Simulation summary

Compound  Space group  Method  Result
trigonal RhSCl  #156  r²SCAN+rVV10  hole effective mass in the ab plane 1.5 m_e; hole effective mass along the c axis 3.0 m_e
orthorhombic Cs2Li2HfPo4  #21  r²SCAN+rVV10  effective hole mass parallel to b 0.49 m_e; hole effective mass along the c axis 0.66 m_e; hole effective mass along the a axis 0.87 m_e